Q: What does PBEsol give for Hf3TaPt8 (Immm, #71) (remark: doubtful: the cell and its end members may not have kept one structure)?
A: The energy of mixing from HfPt2 and TaPt2 in the I4/mmm structure is -10.40 meV/atom.